First-principles data

## cubic Au4Ca3La in Im-3m
r2SCAN results
field gradient Vzz (Au): 7.91 ×10²¹ V/m²
field gradient's asymmetry (Au): 0.00
quadrupole coupling size (Au): 105 MHz
highest NQR line (Au): 52.3 MHz

## trigonal Bi2Ge2S5 in P-3m1, conduction electrons
HSE06 + spin-orbit coupling results
Seebeck coefficient at 900 K (doping 1e+18 per cm³): -39 μV/K

## monoclinic Ag2O4SiZn in Pc
r2SCAN results
rms displacement along one axis at 0 K (Ag): 0.051 Å
rms displacement along one axis at 0 K (Zn): 0.045 Å
rms displacement along one axis at 0 K (Si): 0.044 Å
rms displacement along one axis at 0 K (O): 0.060 Å

## monoclinic HfIr in P21/m, 193Ir Mössbauer spectroscopy
r2SCAN results
quadrupole splitting (Ir): 1.20 mm/s
field gradient Vzz (Ir): 7.29 ×10²¹ V/m²
field gradient's asymmetry (Ir): 0.64

## Bi3AsSe3 in P21/m, holes
HSE06 + spin-orbit coupling results
Seebeck coefficient at 600 K (doping 1e+18 per cm³): -14 μV/K

## trigonal GeSe3Sn2 in P3m1
r2SCAN+rVV10 results
shear modulus: 19.0 GPa
universal anisotropy index: 6.0

## Cr4Rh7Pt in P-1
r2SCAN results
field gradient Vzz (Pt): 4.19 ×10²¹ V/m²
field gradient's asymmetry (Pt): 0.69

## tetragonal AlFePt6 in P4/mmm
r2SCAN + spin-orbit coupling results
magnetic anisotropy constant: 0.52 MJ/m³
magnetic anisotropy energy: 0.38 meV per magnetic atom

## ferroelectric LiTaO3 in R3c, interstitial Ta, in the growth that favours it most
r2SCAN with HSE06 band edges results
formation energy with Fermi level at valence band top (charge +1): -0.76 eV

## Ca2Au2Zn3 in C2/m, 197Au Mössbauer spectrum
r2SCAN results
quadrupole splitting (Au): 1.97 mm/s
field gradient Vzz (Au): 18.5 ×10²¹ V/m²
field gradient's asymmetry (Au): 0.22

## α-hafnium molybdate, Nb on the Hf site (Nb_Hf), Wyckoff 4f, x = 1/3, y = 2/3, z = 0.03, chemical potentials most favourable to this defect
r2SCAN+rVV10 with HSE06 band edges results
formation energy with Fermi level at valence band top (charge +1): -2.70 eV
formation energy with Fermi level at valence band top (charge 0): 0.97 eV
formation energy with Fermi level at valence band top (charge -1): 5.27 eV

## monoclinic Ba4Ca5Sr2 in C2/m
r2SCAN results
states at Fermi level: 0.36 per eV per atom
unenhanced Sommerfeld coefficient: 9.2 mJ/(mol K²)

## HfMnNiAl5 in I4mm
r2SCAN + spin-orbit coupling results
magnetic anisotropy constant: -0.62 MJ/m³
magnetic anisotropy energy: -0.46 meV per magnetic atom

## tetragonal Au4Sb in I4/m, 197Au Mössbauer spectroscopy
r2SCAN results
quadrupole splitting (Au): 0.51 mm/s
field gradient Vzz (Au): 4.62 ×10²¹ V/m²
field gradient's asymmetry (Au): 0.50

## MgRh6SiP3 in P-6m2
r2SCAN results
least unscreened plasma energy over polarisations: 2.95 eV
lowest plasmon: 20.63 eV
width of hyperbolic range: 0.00 eV

## LaPdAuSn in P-3m1
r2SCAN results
field gradient Vzz (Au): 4.79 ×10²¹ V/m²
field gradient's asymmetry (Au): 0.00
quadrupole coupling size (Au): 63.4 MHz
highest NQR line (Au): 31.7 MHz

## orthorhombic AgAuZn in Imm2
r2SCAN results
field gradient Vzz (Au): 6.58 ×10²¹ V/m²
field gradient's asymmetry (Au): 0.15
quadrupole coupling size (Au): 87.1 MHz
highest NQR line (Au): 43.7 MHz

## orthorhombic MnNiSc in Imma
r2SCAN + spin-orbit coupling results
magnetic anisotropy constant: 0.60 MJ/m³
magnetic anisotropy energy: 0.084 meV per magnetic atom
magnetic anisotropy field: 1.9 T
magnetic hardness parameter: 1.11
bound on the energy product: 121 kJ/m³

## orthorhombic BaCoEu2O5 in Immm
r2SCAN+U results
interband ε2 (0.5 eV): 9.0
interband ε2 (0.75 eV): 2.5
interband ε2 (1 eV): 2.7
interband ε2 (1.25 eV): 1.7
interband ε2 (1.5 eV): 0.98
interband ε2 (2 eV): 0.73

## orthorhombic B6MgMn2 in Immm
r2SCAN + spin-orbit coupling results
orbital moments (spins along b, Mn): 0.010 μB
orbital moments (spins along c, Mn): -0.004 μB

## orthorhombic Au2PdZn4 in Cmmm
r2SCAN results
field gradient Vzz (Au): 11.1 ×10²¹ V/m²
field gradient's asymmetry (Au): 0.19

## tetragonal Hf2Pd9V in P4/mmm
r2SCAN + spin-orbit coupling results
orbital moments (spins along c, V): -0.006 μB
orbital moments (spins along a, V): -0.014 μB

## rhombohedral lanthanum aluminum oxide in R-3c, N-Mg pair (N_O–Mg_Al)
r2SCAN results
remark: Mg_Al–N_O(0) is lower with its parts further apart
metastable transition level above valence band (0/-1): 0.86 eV

## orthorhombic CFN2V in Cmcm
r2SCAN + spin-orbit coupling results
orbital moments (spins along [1 0.01 0], V): -0.044 μB
orbital moments (spins along [−0.13 1 0], V): -0.024 μB